GGA-PBE predicts that SnSiO4 in Cc has an atomic volume of 21.5 Å3/atom. SCAN gives monoclinic GaAl3PAs3 in Cm, monoclinic (-0.8% strain applied along the [010] axis) a theoretical band gap E_g of 1.66 eV. LDA predicts that Cs6OCl4 in R-3c (+2% uniaxial strain along [0001]) has a directionally averaged hole effective mass (harmonic mean) of 5.016 m_e. GGA-PBEsol predicts that hexagonal LaRu3Si2 in P6/mmm, hexagonal (biaxial ε_∥ = -1%, (10-10) plane) has a near-Fermi-level density of states (DOS, window half-width ≈ 0.2 eV) of 0.879 states/eV per atom, a strain energy per atom of 3.037 meV per atom and an average in-plane stress (tensile positive) of -3.149 GPa. MACE-MPA-0 (machine-learned potential) predicts that B2 AuZn (sheared by +4.5% between the [001] and [110] axes) (remark: without LO-TO splitting) has a highest-frequency Γ mode without LO–TO splitting of 144 1/cm. PET-OMat-S (machine-learned potential) predicts that trigonal MgZnTe2 in P3m1, trigonal (biaxial ε_∥ = +2%, (0001) plane) has a strain energy per atom of 5.501 meV per atom and an average in-plane stress (tensile positive) of 1.357 GPa. GW (G0W0@PBE) predicts that hexagonal InGaS2 in P-6m2, hexagonal (+3% strain applied along the [0001] axis) has a theoretical E_g (direct) of 2.180 eV. PET-MAD-S 1.6 (machine-learned potential) predicts that Ag2In2SSe3 in C2 (-1.5% uniaxial strain along [100]) has an atomic volume of 26.7 Å3/atom. revPBE predicts that PdNi3 in Cmmm has a near-Fermi-level density of states (DOS, window half-width ≈ 0.2 eV) of 1.572 states/eV per atom, a spin polarisation near the Fermi level of -79.12 % and a max. atomic spin moment m_s of 0.769 μ_B. PBE+U gives tetragonal LiNiOF in P4/nmm, tetragonal a magnetization M of 0.00 μB per atom. revPBE gives B2 HfRu in Pm-3m (-1% biaxial strain in the (110) plane) a near-Fermi-level density of states (DOS, window half-width ≈ 0.2 eV) of 0.215 states/eV per atom. GGA-PBEsol gives hexagonal close-packed Mg ((11-20)-plane biaxial strain: -3.6%, cell clamped out of plane) a theoretical band gap E_g of 0.00 eV. Experimentally, unstrained Mg (hex, P63/mmc) has a band gap of 0 eV (a metal, no gap).